Calculated properties

We ran r2SCAN on Mn5ON4 (space group Immm) and found that its modulus of rigidity is 102 GPa, its modulus of elasticity in tension is 256 GPa, its Poisson's ratio ν is 0.26, its ρ is 6.07 g/cm³, its bulk modulus of elasticity is 179 GPa and its universal anisotropy factor A_U is 0.25.
When La4Co3O9 (space group Pnma) is calculated with r2SCAN+U, the shortest Co–O bond length is 1.94 Å and the shortest La–O bond length is 2.32 Å.